Simulation summary

As2In3Sb (#157)
functional: DFT (PBEsol)
formation energy per atom: -0.13 eV atom⁻¹

Ge4Ta3Te4Zr (#107)
functional: r2SCAN+D3(BJ)
mean atomic volume: 22.1 Å^3/atom

MoPd4 intermetallic (#166), under biaxial strain of +1.5% in the (0001) plane
functional: r2SCAN meta-GGA
computed band gap: 0.00 eV

MnFe2Pd3 (P4/mmm)
functional: PET-OMat-S (machine-learned potential)
remark: not the ground state
incompressibility: 123 GPa

Si4C3Ge (Pmm2), +2% biaxial strain in the (001) plane
functional: MS-B86bl
density of states within about 0.2 eV of the Fermi energy: 0.095 states/eV per atom
average in-plane normal stress (+ tensile, − compressive): 5.919 GPa

SrCdOTe (Cmc21)
functional: DFT (PBEsol)
electron effective mass m*: 0.18 m_e

Cs4CuO2RbTe (#123)
functional: PBEsol+U
mean atomic volume: 35.4 Å^3/atom

AlAsInSb (#25)
functional: B3LYP
lowest optical phonon frequency at Γ (imaginary shown as negative): 42.22 cm^-1

2H-vanadium ditelluride (#194)
functional: LDA (VWN)
density of states within about 0.2 eV of the Fermi energy: 0.648 states/eV per atom
spin polarization P close to the Fermi level: -44.68 %
maximum atom-resolved spin moment: 0.792 μ_B

Ca5TeSe4 (Immm)
functional: HSE06 hybrid DFT
computed smallest valence-to-conduction band gap at the same k-point: 2.784 eV

strontium calcium arsenide SrCa2As2 (#164), under biaxial strain of +1.2% in the (0001) plane
functional: r2SCAN meta-GGA
mean atomic volume: 30.9 Å^3/atom

molybdenum palladium nickel germanide MoPdNi2Ge2 (#99)
functional: SevenNet-l3i5 (machine-learned potential)
lowest optical phonon frequency at Γ (imaginary shown as negative): 79.94 cm^-1